{"formula": "O vacancy holding two H in amorphous InGaZnO4", "case": "Fermi level at Ec, μ referenced to ½E[O2] and ½E[H2]", "xc": "HSE06 (relaxed in HSE06)", "remark": "a learned potential made the glass; not checked against measurements; some of its traps are shallow in r2SCAN, and may ionise in a larger cell", "standard deviation over sites of the formation energy (charge 0) [eV]": 0.46}